Simulation summary

We ran r2SCAN ΔSCF on a Fᵢ-Be_Ga pair in hexagonal gallium(III) nitride (charge 0, atom: Be with 1 F at 1.62 Å and 3 N at 1.72 to 1.79 Å, part of the defect) (remark: such values missed their lab check, which had only other elements) and found that its core-level Be 1s binding-energy shift (relative to Be on Ga's site at charge -1) is 0.83 eV.

When a S_O-Be_Ga pair in monoclinic gallia (charge +3, on the O site with 4 Ga at 1.87 to 2.07 Å and the Ga site with 6 O at 1.94 to 2.07 Å, atom: Be with 3 O at 1.58 to 1.65 Å and 1 S at 2.12 Å, part of the defect) is calculated with HSE06 ΔSCF on r2SCAN geometries (remark: such values missed their lab check, which had only other elements), the core-level Be 1s binding-energy shift (relative to Be on Ga's site at charge -1) is 1.74 eV.